First-principles data

HSEsol run on Cu2CdHfTe4 [P-42m, tetragonal] finished: computed VBM–CBM gap = 2.3 eV
HSE06 run on CsB2F7 [Cm, monoclinic] finished: computed VBM–CBM gap = 9.9 eV